DFT results

When YZnGa [#187] is calculated with r²SCAN, the absorption of a small sphere in water (400 to 700 nm) is 19 μm²/μm³ and the absorption of a small sphere in water (700 to 1350 nm) is 6.4 μm²/μm³.

When Hf2Mn5B4 [Fmmm] is calculated with r²SCAN, the mean Bader charge (Hf) is 1.68 e, the mean Bader charge (Mn) is 0.16 e and the mean Bader charge (B) is -1.04 e.

When HfMnSb2 [P-3m1] is calculated with r²SCAN, the states at the Fermi level per eV per atom of its element (Hf 5d) is 0.64, the states at the Fermi level per eV per atom of its element (Mn 3d) is 0.32, the states at the Fermi level per eV per atom of its element (Sb 5s) is 0.012 and the states at the Fermi level per eV per atom of its element (Sb 5p) is 0.22.

When C6H16Br4Cu2N2 [#14] is calculated with r2SCAN+rVV10, the hole mass (at 4° from c) is 4.7 m_e, the hole mass (along b) is 20 m_e and the hole mass (at 4° from the normal to the bc plane) is 43 m_e.